- ZrSeTe [Cm, #8], 2D sheet, 2-layer-thick film: SG4 electronic density of states near the Fermi level (within about 0.2 eV) 0.207 states/eV per atom
- Au5Zn2 [C2/c, #15], (001)-oriented surface, 7.3 Å thick film: r²SCAN (remark: doubtful) electronic density of states near the Fermi level (within about 0.2 eV) 0.286 states/eV per atom